1. cubic IrO$_2$ [Pa$\bar{3}$, cubic], substitutional As impurity at the O site, site fraction 1/16: HSE substitutional energy 2.8 eV
2. Sc4Rh8Zn2CdGa [I4/mmm]: BEEF-vdW atomic volume 16 Å³/atom
3. tetragonal Ni$_6$AgBi [P4/mmm, tetragonal]: PET-OMat-S (machine-learned potential) K$_0$ 153 GPa
4. orthorhombic TiMo$_2$TaSi$_4$ [Pmm2, orthorhombic], neutral Mo on the Ti site, 32-atom cell, chemical potentials of the pure elements: HSE (remark: doubtful: it includes the strain energy of another functional's geometry) defect formation energy 1.1 eV
5. β-U$_3$O$_8$: PBEsol0 calculated electronic gap between occupied and empty levels 2.934 eV, maximum spin magnetic moment on a single atom 0.865 μB
6. CdHgZnSe3 [Cm]: HISS calculated minimum direct band gap 1.431 eV
7. monoclinic Ag$_2$GaBS$_4$ [C2, monoclinic]: GGA-PBEsol (remark: doubtful: it relaxed to a cell whose proportions differ from the given one's by over 8%) harmonic average of the effective mass of holes over crystal directions 0.763 m0
8. orthorhombic Ta$_3$VCo$_2$ [Fmm2, orthorhombic]: r²SCAN N(E) within ~0.4 eV of E$_F$ 0.947 states/eV per atom, mixing energy relative to Ta$_2$Co and V$_2$Co in the I4/mcm structure 31.85 meV atom⁻¹